formula	symmetry	functional	remark	energy of mixing from MgSc2Zn and CdSc2Zn in the P4/mmm structure [meV/atom]
Mg2CdSc6Zn3	Cmmm	HISS+SOC	doubtful: it includes the strain energy of another functional's geometry	-3.216